First-principles data

When Rh(acac)(CO)₂ adsorbed on Rh(211) precovered with 11.2 B per nm² (1.78 nm² cell, acac: acetylacetonate) is calculated with rev-vdW-DF2 (remark: the surface itself rearranges), the longest Rh-C bond length in the adsorbate is 2.10 angstrom.